We ran r²SCAN on filled beta-Mn-type Mo3Pd2N and found that its magnetic moment per atom is 0.00 μ_B/atom.
We ran r²SCAN, from the optical spectrum on L21 Co2MnAl and found that its plasma frequency of the Drude term is 2.32 eV.
When MnNi6As (P4/mmm) is calculated with G₀W₀@PBEsol, the τ_e at 2 eV (G₀W₀, PBEsol starting point) is 4.1 fs, the PBEsol+G₀W₀ inelastic mean free path (IMFP) of 2 eV electrons is 1.8 nm, the PBEsol+G₀W₀ inelastic mean free path (IMFP) of 5 eV electrons is 1.0 nm, the quasihole lifetime at 2 eV from one-shot GW on top of PBEsol is 1.9 fs, the hole λ_inel (2 eV, G₀W₀ on PBEsol) is 0.2 nm and the ratio of majority-spin to minority-spin electron inelastic mean free paths at 2 eV (G0W0 on PBEsol) is 5.0.
When Ag3Mg2SbO6 (R-3c, #167) (plane: (0 0 1), donors: 10, acceptors: 10, bias: 0.3, permittivity: 2) is calculated with Kwant, on bands from HSE06 with spin-orbit coupling (remark: with a chosen permittivity of 2), the J_tunnel at 0.3 V reverse bias is 2.6 log₁₀ of A/cm², the zero-bias specific tunnel resistance is -1.4 log₁₀ of Ω cm² and the peak tunnelling current density under forward bias is -0.6 log₁₀ of A/cm².